* In4Ga2As2PSb3 [C2]: WC (remark: doubtful: it includes the strain energy of another functional's geometry) mixing energy relative to In4Ga2P3Sb3 and In4Ga2As3Sb3 in the C2 structure -1.132 meV/atom
* ordered MoS1.5Te0.5 [P3m1], neutral tellurium vacancy, 24-atom cell: rev-vdW-DF2 computed E_LUMO − E_HOMO 0.131 eV
* IrPd2NiGe2 [P21/m], neutral Pd-on-Ge antisite (next to 3 Ir, 1 Ni and 5 Pd), 24-atom cell, from the pure elements: PBE defect formation energy 2.1 eV
* Ti2PBr [P-6m2]: SevenNet-l3i5 (machine-learned potential) (remark: doubtful: it relaxed to a cell whose proportions differ from the given one's by over 8%) bulk modulus B 109 GPa